First-principles data

With DFT-r2SCAN, we obtain for a neutral Rh monovacancy (VRh) (14-fold site) in Rh₃CuAl₂ in P4/mmm, tetragonal (24-atom cell, from the pure elements) a formation energy E_f of 2.20 eV.
With DFT-PBEsol, we obtain for FeCo₃Ni₂ in P3m1, trigonal a total magnetic moment per atom of 1.41 μB per atom.